Computed values

When the reaction SiI2N(CH3)2* → N(CH3)2* + SiI2* on Si-terminated Mo3Si(110) is calculated with optB88-vdW//rev-vdW-DF2 (remark: the same calculation in rev-vdW-DF2 missed its lab check), the E_TS − E_IS, with the adsorbed reactant as initial state is 0.78 eV.